DFT results

Within DFT-PBE, barium copper cobalt arsenide (BaCuCoAs₂) (F222) is found to have an E_form of -0.50 eV per atom.